Relaxed structures from a DFT study of a proton bound to N at the 180° domain wall on (21-30) in wurtzite AlN

They can include metastable forms and reference structures, such as a clean host or a free molecule. Learned potentials proposed many of the starting structures, and made any amorphous part.

The defect with the wall at one place (Al162HN162, charge +1), relaxed in r2SCAN+rVV10:
325
Lattice="14.9181 0 0 0 8.2116 0 -0.0002 2.931 27.5021" pbc="T T T"
N 2.645 0.241 0.378
N 7.619 0.241 0.375
N 12.591 0.24 0.376
Al 4.559 0.252 0.382
Al 9.533 0.252 0.38
Al 14.505 0.252 0.382
N 0.157 1.984 0.717
Al 2.072 1.971 0.719
N 5.131 1.984 0.716
Al 7.046 1.971 0.717
N 10.104 1.984 0.715
Al 12.019 1.971 0.717
N 2.641 5.527 1.401
Al 4.561 5.53 1.405
N 7.615 5.527 1.397
Al 9.535 5.529 1.404
N 12.587 5.527 1.399
Al 14.507 5.529 1.406
N 0.171 7.279 1.714
Al 2.058 7.273 1.704
N 5.145 7.279 1.712
Al 7.031 7.273 1.701
N 10.118 7.279 1.712
Al 12.004 7.273 1.702
N 2.655 2.591 2.392
Al 4.545 2.589 2.383
N 7.629 2.59 2.389
Al 9.519 2.589 2.382
N 12.601 2.59 2.391
Al 14.491 2.589 2.385
N 0.169 4.342 2.733
Al 2.061 4.347 2.724
N 5.142 4.342 2.73
Al 7.034 4.346 2.719
N 10.116 4.342 2.73
Al 12.007 4.346 2.722
N 2.65 7.867 3.405
Al 4.547 7.869 3.403
N 7.624 7.867 3.401
Al 9.521 7.869 3.403
N 12.597 7.867 3.403
Al 14.493 7.869 3.406
N 0.165 1.416 3.746
Al 2.062 1.413 3.743
N 5.138 1.415 3.742
Al 7.036 1.413 3.738
N 10.111 1.415 3.742
Al 12.009 1.413 3.741
N 2.651 4.932 4.425
Al 4.547 4.932 4.418
N 7.625 4.932 4.419
Al 9.522 4.931 4.418
N 12.598 4.931 4.423
Al 14.494 4.932 4.423
Al 7.037 6.692 4.748
N 0.165 6.692 4.761
Al 2.063 6.692 4.755
N 5.138 6.692 4.755
N 10.111 6.691 4.756
Al 12.01 6.692 4.752
N 2.651 2.001 5.44
Al 4.548 2 5.429
N 7.625 2.001 5.434
Al 9.523 2 5.43
N 12.597 2.001 5.438
Al 14.495 2.001 5.434
N 0.165 3.76 5.782
Al 2.062 3.761 5.774
N 5.137 3.759 5.774
Al 7.035 3.76 5.766
N 10.111 3.759 5.775
Al 12.009 3.76 5.771
Al 4.547 7.28 6.44
N 7.624 7.279 6.447
Al 9.523 7.279 6.443
Al 14.495 7.28 6.45
N 2.649 7.279 6.458
N 12.597 7.279 6.453
N 0.164 0.828 6.795
Al 2.061 0.828 6.788
N 5.136 0.826 6.787
Al 7.035 0.826 6.778
N 10.111 0.826 6.789
Al 12.008 0.826 6.784
N 2.649 4.347 7.476
Al 4.546 4.346 7.457
N 7.623 4.347 7.465
Al 9.522 4.346 7.46
N 12.597 4.346 7.472
Al 14.493 4.347 7.468
N 0.163 6.107 7.814
Al 2.06 6.107 7.807
N 5.136 6.105 7.798
Al 7.035 6.106 7.791
N 10.11 6.106 7.805
Al 12.008 6.105 7.799
N 2.648 1.416 8.49
Al 4.545 1.414 8.47
N 7.623 1.413 8.478
Al 9.521 1.413 8.473
N 12.596 1.413 8.485
Al 14.493 1.415 8.481
N 0.161 3.176 8.835
Al 2.059 3.176 8.825
N 5.135 3.172 8.816
Al 7.033 3.171 8.805
N 10.11 3.172 8.82
Al 12.006 3.171 8.816
N 2.648 6.693 9.515
Al 4.546 6.696 9.474
N 7.623 6.696 9.492
Al 9.52 6.696 9.488
N 12.593 6.689 9.505
Al 14.493 6.694 9.497
N 0.161 8.456 9.845
Al 2.058 8.458 9.838
N 5.134 8.451 9.831
Al 7.032 8.452 9.819
N 10.109 8.454 9.835
Al 12.005 8.452 9.828
N 2.651 3.762 10.53
Al 4.547 3.76 10.495
N 7.622 3.756 10.504
Al 9.515 3.758 10.5
N 12.584 3.757 10.524
Al 14.484 3.763 10.518
N 5.154 5.516 10.828
Al 7.046 5.512 10.823
Al 11.978 5.514 10.838
N 0.162 5.523 10.875
Al 2.062 5.517 10.866
N 10.083 5.519 10.857
Al 4.546 9.043 11.512
N 7.628 9.04 11.518
Al 9.513 9.035 11.522
N 12.59 9.041 11.534
Al 14.487 9.042 11.532
N 2.655 9.052 11.541
N 5.16 2.579 11.841
Al 7.046 2.58 11.847
N 0.168 2.589 11.885
Al 2.064 2.6 11.893
N 10.084 2.584 11.871
Al 11.974 2.578 11.867
N 12.553 6.109 12.541
Al 4.607 6.18 12.466
Al 14.414 6.159 12.513
N 2.712 6.121 12.554
N 7.582 6.093 12.552
Al 9.491 6.106 12.554
N 0.156 7.856 12.861
Al 2.076 7.856 12.859
N 5.149 7.89 12.859
Al 7.067 7.871 12.853
N 10.063 7.856 12.865
Al 11.981 7.859 12.851
H 0.935 4.788 13.434
Al 4.64 3.097 13.527
Al 14.427 3.139 13.534
Al 9.504 3.198 13.543
N 12.54 3.167 13.55
N 2.701 3.192 13.558
N 7.552 3.187 13.554
N 0.015 4.921 13.856
N 4.949 4.948 13.924
Al 7.023 4.924 13.89
N 10.066 4.929 13.887
Al 11.977 4.909 13.867
Al 2.887 4.973 14.004
N 7.156 8.442 14.64
N 12.1 8.436 14.635
Al 0.258 8.458 14.643
N 2.177 8.457 14.639
Al 10.182 8.459 14.647
Al 5.251 8.449 14.654
Al 2.76 1.97 14.989
N 4.685 1.965 14.996
Al 7.706 1.965 14.995
N 9.615 1.987 14.973
Al 12.658 1.953 14.991
N 14.584 1.971 14.976
Al 0.326 5.515 15.638
N 2.238 5.524 15.645
N 12.12 5.513 15.639
Al 5.244 5.545 15.74
N 7.126 5.517 15.651
Al 10.201 5.526 15.672
Al 2.765 7.302 15.99
N 4.651 7.285 15.988
Al 7.735 7.269 15.976
N 9.613 7.27 15.977
Al 12.713 7.254 15.956
N 14.613 7.251 15.956
Al 0.274 2.58 16.643
N 2.169 2.585 16.652
Al 5.253 2.578 16.674
N 7.137 2.584 16.662
Al 10.212 2.587 16.651
N 12.104 2.588 16.653
Al 2.762 4.332 17.021
N 4.652 4.331 17.01
Al 7.731 4.338 16.997
N 9.616 4.341 16.989
Al 12.715 4.344 16.973
N 14.62 4.346 16.961
Al 0.265 7.86 17.669
N 2.164 7.864 17.671
Al 5.248 7.872 17.694
N 7.141 7.859 17.666
Al 10.224 7.862 17.672
N 12.122 7.856 17.65
Al 2.753 9.621 18.022
N 4.65 9.623 18.017
Al 7.735 9.617 18.019
N 9.63 9.62 18.002
Al 12.7 9.618 18.007
N 14.6 9.621 17.995
Al 0.267 4.927 18.683
N 2.165 4.929 18.687
Al 5.246 4.927 18.712
N 7.14 4.929 18.682
Al 10.222 4.926 18.687
N 12.121 4.924 18.667
Al 2.753 6.689 19.033
N 4.652 6.687 19.024
Al 7.734 6.687 19.028
N 9.631 6.686 19.017
Al 12.702 6.686 19.018
N 14.6 6.686 19.014
Al 0.266 10.205 19.701
N 2.164 10.209 19.702
Al 5.243 10.208 19.716
N 7.14 10.207 19.701
Al 10.218 10.206 19.703
N 12.115 10.204 19.694
N 4.65 3.754 20.045
Al 7.733 3.755 20.043
N 9.629 3.754 20.032
Al 12.701 3.753 20.034
N 14.599 3.754 20.027
Al 2.752 3.755 20.05
Al 0.267 7.274 20.717
N 2.165 7.275 20.716
Al 5.242 7.275 20.726
N 7.14 7.274 20.713
Al 10.217 7.274 20.718
N 12.114 7.273 20.707
N 14.598 9.033 21.05
Al 2.753 9.034 21.062
N 4.652 9.033 21.058
Al 7.73 9.033 21.061
N 9.627 9.033 21.051
Al 12.701 9.032 21.055
Al 0.266 4.341 21.731
N 2.163 4.343 21.732
Al 5.242 4.341 21.742
N 7.139 4.342 21.728
Al 10.216 4.341 21.733
N 12.113 4.341 21.722
Al 2.753 6.101 22.076
N 4.652 6.1 22.07
Al 7.729 6.101 22.073
N 9.626 6.1 22.065
Al 12.7 6.1 22.069
N 14.597 6.1 22.064
N 2.165 9.621 22.749
N 7.139 9.621 22.748
N 12.112 9.62 22.744
Al 0.266 9.62 22.751
Al 5.24 9.62 22.757
Al 10.214 9.62 22.751
Al 2.754 3.169 23.088
N 4.651 3.169 23.087
Al 7.73 3.169 23.085
N 9.626 3.169 23.081
Al 12.701 3.169 23.081
N 14.597 3.169 23.08
Al 0.267 6.688 23.762
N 2.165 6.686 23.762
Al 5.241 6.688 23.766
N 7.139 6.686 23.76
Al 10.214 6.688 23.762
N 12.112 6.685 23.758
Al 2.755 8.444 24.102
N 4.652 8.445 24.104
Al 7.73 8.443 24.101
N 9.626 8.445 24.1
Al 12.702 8.443 24.098
N 14.598 8.445 24.1
Al 0.269 3.754 24.782
N 2.16 3.759 24.776
Al 5.243 3.754 24.786
N 7.134 3.759 24.774
Al 10.216 3.754 24.782
N 12.107 3.759 24.771
Al 2.757 5.512 25.122
N 4.648 5.511 25.115
Al 7.731 5.512 25.121
N 9.622 5.51 25.112
Al 12.703 5.512 25.119
N 14.594 5.511 25.113
Al 0.272 9.04 25.802
N 2.158 9.034 25.793
Al 5.245 9.04 25.804
N 7.132 9.034 25.792
Al 10.219 9.04 25.801
N 12.105 9.033 25.79
Al 2.741 10.783 26.101
N 4.661 10.785 26.107
Al 7.716 10.783 26.099
N 9.636 10.785 26.104
Al 12.688 10.783 26.098
N 14.607 10.785 26.105
Al 0.257 6.13 26.786
N 2.172 6.117 26.789
Al 5.23 6.13 26.787
N 7.146 6.117 26.787
Al 10.204 6.13 26.785
N 12.119 6.117 26.787
Al 2.743 7.849 27.125
Al 7.717 7.849 27.122
Al 12.69 7.849 27.123
N 4.658 7.86 27.129
N 9.632 7.86 27.127
N 14.604 7.86 27.128

The defect with the wall at one place (Al162HN162, charge +1), relaxed in r2SCAN+rVV10:
325
Lattice="14.9181 0 0 0 8.2116 0 -0.0002 2.931 27.5021" pbc="T T T"
N 2.645 0.24 0.378
N 7.618 0.24 0.375
N 12.59 0.24 0.375
Al 4.559 0.252 0.382
Al 9.533 0.252 0.38
Al 14.505 0.251 0.381
N 0.157 1.983 0.717
Al 2.072 1.971 0.72
N 5.131 1.983 0.716
Al 7.046 1.97 0.717
N 10.104 1.983 0.715
Al 12.019 1.971 0.717
N 2.641 5.527 1.401
Al 4.561 5.529 1.405
N 7.614 5.527 1.398
Al 9.535 5.529 1.404
N 12.587 5.526 1.399
Al 14.507 5.529 1.406
N 0.171 7.279 1.714
Al 2.058 7.272 1.704
N 5.144 7.279 1.712
Al 7.031 7.272 1.7
N 10.118 7.279 1.711
Al 12.004 7.272 1.702
N 2.655 2.59 2.393
Al 4.545 2.588 2.383
N 7.628 2.59 2.389
Al 9.519 2.588 2.383
N 12.601 2.59 2.391
Al 14.491 2.588 2.385
N 0.169 4.341 2.733
Al 2.06 4.346 2.724
N 5.142 4.341 2.73
Al 7.034 4.346 2.72
N 10.115 4.341 2.73
Al 12.007 4.346 2.722
N 2.65 7.866 3.405
Al 4.547 7.869 3.403
N 7.624 7.867 3.4
Al 9.521 7.868 3.403
N 12.597 7.866 3.403
Al 14.493 7.868 3.406
N 0.165 1.415 3.746
Al 2.062 1.413 3.743
N 5.137 1.414 3.743
Al 7.035 1.412 3.739
N 10.111 1.415 3.743
Al 12.008 1.412 3.741
N 2.651 4.931 4.425
Al 4.547 4.931 4.418
N 7.624 4.931 4.42
Al 9.521 4.931 4.419
N 12.597 4.93 4.423
Al 14.493 4.931 4.423
Al 7.036 6.691 4.748
N 0.164 6.691 4.761
Al 2.063 6.692 4.755
N 5.137 6.691 4.755
N 10.111 6.691 4.756
Al 12.01 6.691 4.752
N 2.65 2 5.441
Al 4.548 1.999 5.43
N 7.624 2 5.435
Al 9.522 1.999 5.43
N 12.597 2 5.438
Al 14.494 2 5.434
N 0.164 3.759 5.782
Al 2.061 3.759 5.774
N 5.137 3.757 5.774
Al 7.035 3.759 5.766
N 10.111 3.758 5.775
Al 12.008 3.759 5.771
Al 4.546 7.279 6.44
N 7.624 7.279 6.447
Al 9.522 7.278 6.443
Al 14.494 7.279 6.449
N 2.649 7.278 6.457
N 12.597 7.278 6.452
N 0.164 0.827 6.796
Al 2.06 0.827 6.789
N 5.136 0.825 6.789
Al 7.034 0.825 6.78
N 10.11 0.825 6.79
Al 12.008 0.826 6.785
N 2.648 4.346 7.477
Al 4.545 4.344 7.458
N 7.623 4.346 7.465
Al 9.521 4.345 7.46
N 12.596 4.345 7.471
Al 14.493 4.345 7.468
N 0.163 6.106 7.812
Al 2.06 6.105 7.806
N 5.136 6.104 7.797
Al 7.034 6.105 7.79
N 10.11 6.104 7.804
Al 12.007 6.104 7.797
N 2.647 1.414 8.492
Al 4.544 1.413 8.472
N 7.622 1.412 8.48
Al 9.52 1.412 8.474
N 12.595 1.413 8.486
Al 14.492 1.415 8.481
N 0.16 3.176 8.837
Al 2.058 3.174 8.826
N 5.134 3.171 8.819
Al 7.032 3.17 8.806
N 10.108 3.171 8.822
Al 12.005 3.171 8.816
N 2.647 6.691 9.514
Al 4.544 6.694 9.473
N 7.622 6.694 9.49
Al 9.518 6.694 9.485
N 12.592 6.689 9.501
Al 14.492 6.692 9.494
N 5.133 8.448 9.833
Al 7.033 8.45 9.823
Al 12.005 8.45 9.831
N 0.16 8.453 9.845
Al 2.058 8.454 9.841
N 10.108 8.451 9.836
N 2.651 3.763 10.531
Al 4.548 3.759 10.5
N 7.621 3.756 10.507
Al 9.515 3.756 10.505
N 12.583 3.76 10.524
Al 14.483 3.762 10.522
N 5.153 5.517 10.826
Al 7.046 5.515 10.823
Al 11.977 5.519 10.837
N 0.162 5.525 10.872
Al 2.062 5.519 10.868
N 10.082 5.521 10.854
N 2.647 9.042 11.545
Al 4.544 9.043 11.509
N 7.623 9.031 11.524
Al 9.515 9.034 11.52
N 12.587 9.036 11.535
Al 14.488 9.044 11.525
N 5.155 2.581 11.849
Al 7.048 2.576 11.844
N 0.16 2.592 11.891
Al 2.061 2.596 11.883
N 10.082 2.584 11.875
Al 11.976 2.577 11.857
N 12.551 6.114 12.537
Al 4.604 6.173 12.464
Al 14.416 6.152 12.507
N 2.704 6.119 12.556
N 7.58 6.098 12.55
Al 9.496 6.1 12.55
N 0.165 7.859 12.883
Al 2.058 7.86 12.899
N 5.156 7.89 12.883
Al 7.042 7.877 12.886
N 10.088 7.858 12.886
Al 11.977 7.869 12.89
H 0.918 4.773 13.435
Al 4.606 3.072 13.549
Al 14.415 3.113 13.571
N 2.709 3.167 13.578
N 7.584 3.177 13.565
Al 9.494 3.176 13.574
N 12.554 3.155 13.562
N 4.939 4.938 13.918
Al 7.029 4.923 13.88
N 10.066 4.923 13.881
Al 11.981 4.913 13.857
N 14.916 4.915 13.855
Al 2.888 4.966 14.003
N 2.65 8.467 14.567
Al 4.567 8.469 14.569
N 7.613 8.456 14.564
Al 9.524 8.47 14.564
N 12.587 8.459 14.56
Al 14.505 8.472 14.56
N 0.163 1.995 14.896
Al 2.078 1.994 14.901
N 5.153 1.978 14.92
Al 7.062 1.974 14.916
N 10.075 1.996 14.906
Al 11.988 1.971 14.901
Al 0.324 5.52 15.631
N 2.231 5.513 15.641
N 7.123 5.51 15.642
N 12.119 5.509 15.632
Al 5.245 5.546 15.729
Al 10.205 5.528 15.662
Al 7.718 7.247 16.002
Al 12.703 7.233 15.99
N 14.632 7.242 15.974
Al 2.748 7.276 16.02
N 4.662 7.269 16.007
N 9.627 7.255 15.993
Al 0.26 2.592 16.685
N 2.182 2.591 16.676
Al 5.241 2.588 16.703
N 7.157 2.589 16.682
Al 10.197 2.597 16.692
N 12.12 2.591 16.666
Al 2.766 4.326 17.02
N 4.651 4.337 17.007
Al 7.735 4.333 16.992
N 9.616 4.348 16.987
Al 12.717 4.337 16.967
N 14.615 4.353 16.961
Al 0.268 7.861 17.663
N 2.16 7.868 17.677
Al 5.25 7.871 17.686
N 7.137 7.862 17.668
Al 10.224 7.861 17.665
N 12.117 7.859 17.654
Al 2.757 9.624 18.015
N 4.649 9.619 18.016
Al 7.738 9.618 18.014
N 9.627 9.614 18.008
Al 12.701 9.62 17.998
N 14.595 9.617 17.998
Al 0.268 4.934 18.683
N 2.166 4.934 18.686
Al 5.248 4.933 18.711
N 7.142 4.932 18.678
Al 10.223 4.933 18.687
N 12.122 4.927 18.663
Al 2.756 6.69 19.038
N 4.653 6.691 19.026
Al 7.735 6.688 19.031
N 9.632 6.69 19.018
Al 12.703 6.686 19.022
N 14.6 6.691 19.015
Al 0.268 10.205 19.704
N 2.165 10.208 19.701
Al 5.245 10.207 19.717
N 7.141 10.206 19.7
Al 10.22 10.205 19.707
N 12.115 10.203 19.692
Al 2.752 3.755 20.048
N 4.651 3.754 20.041
Al 7.732 3.755 20.04
N 9.63 3.755 20.029
Al 12.7 3.754 20.031
N 14.599 3.755 20.025
Al 0.267 7.275 20.718
N 2.165 7.277 20.718
Al 5.243 7.276 20.727
N 7.141 7.276 20.714
Al 10.217 7.275 20.718
N 12.114 7.274 20.708
Al 2.754 9.035 21.062
N 4.652 9.034 21.058
Al 7.73 9.035 21.061
N 9.627 9.034 21.053
Al 12.701 9.034 21.055
N 14.598 9.034 21.051
Al 0.266 4.341 21.73
N 2.164 4.343 21.73
Al 5.242 4.342 21.74
N 7.14 4.342 21.726
Al 10.216 4.341 21.731
N 12.113 4.341 21.72
Al 2.754 6.101 22.076
N 4.652 6.101 22.07
Al 7.729 6.101 22.073
N 9.627 6.1 22.065
Al 12.7 6.1 22.069
N 14.598 6.1 22.064
N 2.165 9.622 22.749
N 7.139 9.621 22.748
N 12.112 9.62 22.744
Al 0.266 9.621 22.752
Al 5.24 9.621 22.757
Al 10.214 9.62 22.752
Al 2.754 3.17 23.087
N 4.651 3.17 23.085
Al 7.73 3.17 23.084
N 9.626 3.17 23.08
Al 12.701 3.169 23.08
N 14.597 3.17 23.079
Al 0.267 6.688 23.762
N 2.165 6.686 23.763
Al 5.241 6.688 23.766
N 7.139 6.686 23.76
Al 10.214 6.688 23.762
N 12.112 6.685 23.757
Al 2.755 8.444 24.102
N 4.652 8.445 24.104
Al 7.73 8.444 24.101
N 9.626 8.445 24.101
Al 12.702 8.443 24.098
N 14.598 8.445 24.101
Al 0.269 3.755 24.781
N 2.16 3.76 24.775
Al 5.243 3.755 24.785
N 7.134 3.759 24.773
Al 10.216 3.754 24.781
N 12.107 3.759 24.77
Al 2.757 5.512 25.122
N 4.648 5.511 25.115
Al 7.731 5.512 25.12
N 9.621 5.511 25.112
Al 12.703 5.512 25.119
N 14.594 5.511 25.113
Al 0.272 9.04 25.802
N 2.158 9.034 25.793
Al 5.245 9.04 25.804
N 7.132 9.033 25.792
Al 10.219 9.04 25.801
N 12.105 9.033 25.79
Al 2.741 10.783 26.101
N 4.661 10.786 26.107
Al 7.715 10.783 26.098
N 9.636 10.785 26.104
Al 12.688 10.783 26.098
N 14.607 10.786 26.105
Al 0.257 6.129 26.787
N 2.172 6.117 26.79
Al 5.23 6.13 26.787
N 7.145 6.117 26.788
Al 10.204 6.13 26.785
N 12.119 6.117 26.787
Al 2.743 7.849 27.125
Al 7.717 7.848 27.122
Al 12.69 7.848 27.123
N 4.657 7.86 27.129
N 9.632 7.86 27.127
N 14.604 7.86 27.128

The defect with the wall at one place (Al162HN162, charge +1), relaxed in r2SCAN+rVV10:
325
Lattice="14.9181 0 0 0 8.2116 0 -0.0002 2.931 27.5021" pbc="T T T"
N 2.645 0.24 0.376
N 7.619 0.24 0.376
N 12.591 0.24 0.375
Al 4.56 0.252 0.381
Al 9.533 0.252 0.381
Al 14.505 0.251 0.38
N 0.158 1.983 0.716
Al 2.073 1.971 0.717
N 5.131 1.983 0.716
Al 7.046 1.97 0.718
N 10.104 1.984 0.716
Al 12.019 1.97 0.717
N 2.641 5.527 1.398
Al 4.562 5.53 1.405
N 7.615 5.527 1.398
Al 9.535 5.529 1.405
N 12.587 5.526 1.398
Al 14.507 5.529 1.404
N 0.171 7.279 1.713
Al 2.058 7.273 1.702
N 5.144 7.279 1.712
Al 7.031 7.272 1.702
N 10.117 7.279 1.713
Al 12.004 7.272 1.702
N 2.655 2.59 2.391
Al 4.545 2.589 2.383
N 7.628 2.59 2.391
Al 9.518 2.589 2.384
N 12.601 2.59 2.391
Al 14.491 2.588 2.383
N 0.169 4.342 2.732
Al 2.061 4.347 2.721
N 5.142 4.342 2.731
Al 7.033 4.346 2.721
N 10.115 4.342 2.731
Al 12.006 4.347 2.721
N 2.65 7.867 3.403
Al 4.547 7.869 3.403
N 7.623 7.867 3.403
Al 9.52 7.869 3.405
N 12.596 7.867 3.403
Al 14.492 7.869 3.404
N 0.164 1.416 3.745
Al 2.062 1.414 3.741
N 5.137 1.416 3.744
Al 7.035 1.413 3.741
N 10.11 1.416 3.745
Al 12.007 1.413 3.741
N 2.65 4.932 4.422
Al 4.547 4.932 4.419
N 7.623 4.932 4.421
Al 9.519 4.932 4.42
N 12.596 4.932 4.423
Al 14.492 4.932 4.42
N 0.164 6.692 4.76
Al 2.063 6.693 4.751
N 5.136 6.692 4.757
Al 7.035 6.692 4.752
N 10.109 6.692 4.759
Al 12.008 6.693 4.753
N 2.649 2.002 5.438
Al 4.548 2.001 5.431
N 7.622 2.001 5.438
Al 9.52 2.001 5.433
N 12.595 2.001 5.439
Al 14.493 2.002 5.432
N 0.164 3.76 5.78
Al 2.062 3.761 5.77
N 5.135 3.76 5.776
Al 7.033 3.76 5.77
N 10.109 3.76 5.778
Al 12.006 3.761 5.771
Al 4.547 7.28 6.445
Al 9.518 7.28 6.447
Al 14.492 7.281 6.446
N 2.648 7.281 6.452
N 7.621 7.279 6.452
N 12.595 7.28 6.454
N 0.163 0.829 6.794
Al 2.061 0.829 6.785
N 5.134 0.828 6.791
Al 7.032 0.827 6.785
N 10.107 0.827 6.793
Al 12.004 0.828 6.785
N 2.647 4.348 7.471
Al 4.546 4.347 7.462
N 7.619 4.347 7.469
Al 9.516 4.348 7.463
N 12.594 4.348 7.472
Al 14.49 4.348 7.463
N 0.163 6.107 7.811
Al 2.062 6.108 7.798
N 5.132 6.107 7.806
Al 7.03 6.107 7.799
N 10.107 6.107 7.809
Al 12.003 6.108 7.8
N 2.646 1.417 8.486
Al 4.545 1.415 8.477
N 7.617 1.414 8.485
Al 9.514 1.414 8.479
N 12.593 1.416 8.488
Al 14.49 1.418 8.476
N 0.16 3.178 8.832
Al 2.06 3.176 8.817
N 5.13 3.175 8.823
Al 7.028 3.173 8.814
N 10.104 3.174 8.825
Al 11.998 3.174 8.814
N 2.645 6.697 9.501
Al 4.547 6.696 9.491
N 7.614 6.694 9.499
Al 9.509 6.695 9.492
N 12.595 6.694 9.505
Al 14.491 6.701 9.486
N 0.161 8.459 9.845
Al 2.062 8.457 9.832
N 5.129 8.454 9.839
Al 7.027 8.453 9.832
N 10.104 8.453 9.842
Al 11.998 8.455 9.832
N 2.643 3.764 10.521
Al 4.547 3.76 10.51
N 7.612 3.76 10.514
Al 9.505 3.759 10.508
N 12.586 3.764 10.52
Al 14.477 3.767 10.505
Al 2.075 5.528 10.846
Al 7.028 5.519 10.847
Al 11.981 5.52 10.838
N 0.161 5.528 10.879
N 5.129 5.521 10.852
N 10.094 5.52 10.854
N 2.645 9.039 11.536
Al 4.551 9.038 11.529
N 7.611 9.038 11.533
Al 9.505 9.039 11.528
N 12.592 9.045 11.536
Al 14.489 9.062 11.519
N 0.162 2.614 11.893
Al 2.076 2.585 11.866
N 5.129 2.588 11.869
Al 7.027 2.587 11.862
N 10.094 2.588 11.871
Al 11.979 2.588 11.855
Al 4.565 6.114 12.539
N 7.607 6.101 12.549
Al 9.503 6.105 12.543
N 12.566 6.114 12.545
Al 14.414 6.227 12.48
N 2.655 6.107 12.554
H 0.525 4.585 12.871
N 0.162 7.897 12.891
Al 2.069 7.869 12.887
N 5.133 7.868 12.89
Al 7.029 7.863 12.883
N 10.09 7.866 12.888
Al 11.973 7.879 12.883
Al 14.419 3.049 13.596
N 2.664 3.174 13.569
Al 4.567 3.158 13.569
N 7.612 3.175 13.562
Al 9.501 3.167 13.568
N 12.573 3.167 13.566
N 0.21 4.897 13.805
Al 2.225 4.941 13.944
N 5.12 4.929 13.907
Al 7.021 4.928 13.907
N 10.1 4.926 13.9
Al 11.978 4.928 13.898
N 2.663 8.448 14.58
N 7.622 8.444 14.581
Al 9.503 8.45 14.592
N 12.601 8.448 14.576
Al 14.484 8.447 14.603
Al 4.554 8.454 14.593
N 0.165 1.972 14.914
Al 2.094 1.984 14.899
N 5.128 1.988 14.903
Al 7.049 1.985 14.893
N 10.082 1.987 14.896
Al 11.986 1.974 14.896
N 12.631 5.526 15.541
N 2.66 5.535 15.61
Al 4.592 5.544 15.603
N 7.601 5.527 15.579
Al 9.512 5.542 15.574
Al 14.52 5.546 15.591
N 0.182 7.256 15.896
Al 2.1 7.274 15.925
N 5.13 7.28 15.926
Al 7.045 7.265 15.919
N 10.108 7.265 15.909
Al 12.017 7.255 15.906
Al 0.276 2.584 16.693
N 2.184 2.582 16.672
Al 5.242 2.59 16.686
N 7.154 2.58 16.67
Al 10.193 2.596 16.681
N 12.116 2.581 16.661
Al 2.766 4.306 17.036
N 4.675 4.323 17.018
Al 7.716 4.312 17.019
N 9.633 4.331 17.002
Al 12.694 4.307 17
N 14.623 4.323 16.982
Al 0.264 7.865 17.702
N 2.179 7.87 17.693
Al 5.239 7.873 17.713
N 7.157 7.867 17.692
Al 10.206 7.868 17.699
N 12.13 7.861 17.676
Al 2.77 9.613 18.01
N 4.653 9.62 18.011
Al 7.738 9.613 18.005
N 9.625 9.617 18.003
Al 12.704 9.61 17.996
N 14.594 9.613 18
Al 0.28 4.928 18.68
N 2.168 4.931 18.686
Al 5.255 4.93 18.695
N 7.142 4.932 18.686
Al 10.222 4.929 18.678
N 12.117 4.928 18.664
Al 2.763 6.688 19.026
N 4.653 6.683 19.025
Al 7.737 6.688 19.024
N 9.629 6.682 19.019
Al 12.705 6.686 19.015
N 14.598 6.678 19.013
Al 0.273 10.205 19.706
N 2.169 10.207 19.695
Al 5.25 10.21 19.712
N 7.146 10.208 19.696
Al 10.22 10.208 19.705
N 12.117 10.204 19.688
Al 2.76 3.752 20.047
N 4.656 3.756 20.039
Al 7.735 3.753 20.043
N 9.633 3.756 20.03
Al 12.702 3.752 20.033
N 14.601 3.754 20.023
Al 0.272 7.27 20.719
N 2.168 7.272 20.712
Al 5.247 7.273 20.725
N 7.144 7.272 20.714
Al 10.219 7.272 20.72
N 12.116 7.27 20.706
N 9.63 9.032 21.049
N 14.6 9.03 21.047
Al 2.757 9.032 21.057
N 4.656 9.032 21.052
Al 7.731 9.033 21.056
Al 12.701 9.031 21.051
Al 0.269 4.339 21.729
N 2.166 4.341 21.728
Al 5.245 4.341 21.737
N 7.143 4.341 21.728
Al 10.217 4.34 21.731
N 12.115 4.34 21.72
Al 2.756 6.1 22.073
N 4.654 6.099 22.069
Al 7.731 6.1 22.072
N 9.629 6.099 22.066
Al 12.702 6.099 22.068
N 14.599 6.098 22.063
Al 0.269 9.618 22.75
N 2.167 9.619 22.745
N 7.142 9.62 22.745
N 12.114 9.618 22.741
Al 5.242 9.62 22.753
Al 10.215 9.619 22.75
Al 2.757 3.168 23.084
N 4.654 3.168 23.083
Al 7.731 3.168 23.084
N 9.628 3.168 23.08
Al 12.702 3.167 23.079
N 14.599 3.167 23.077
Al 0.269 6.686 23.761
N 2.167 6.684 23.76
Al 5.243 6.687 23.765
N 7.141 6.685 23.761
Al 10.216 6.687 23.762
N 12.113 6.684 23.757
Al 2.757 8.442 24.099
N 4.654 8.445 24.101
Al 7.731 8.443 24.099
N 9.628 8.444 24.1
Al 12.703 8.442 24.096
N 14.599 8.444 24.099
Al 0.27 3.753 24.78
N 2.162 3.758 24.773
Al 5.244 3.753 24.783
N 7.136 3.758 24.773
Al 10.217 3.753 24.781
N 12.109 3.757 24.769
Al 2.759 5.511 25.12
N 4.649 5.51 25.114
Al 7.732 5.511 25.12
N 9.623 5.51 25.113
Al 12.704 5.511 25.118
N 14.595 5.509 25.111
Al 0.273 9.039 25.8
N 2.16 9.033 25.791
Al 5.247 9.039 25.802
N 7.133 9.033 25.791
Al 10.219 9.039 25.801
N 12.106 9.032 25.789
Al 2.743 10.782 26.099
N 4.663 10.785 26.106
Al 7.716 10.782 26.099
N 9.637 10.785 26.105
Al 12.688 10.782 26.097
N 14.608 10.785 26.104
Al 0.258 6.129 26.785
N 2.173 6.116 26.787
Al 5.231 6.129 26.786
N 7.147 6.116 26.788
Al 10.204 6.129 26.785
N 12.12 6.116 26.786
Al 2.744 7.848 27.122
Al 7.718 7.848 27.122
Al 12.69 7.848 27.122
N 4.659 7.86 27.128
N 9.633 7.86 27.128
N 14.604 7.86 27.127
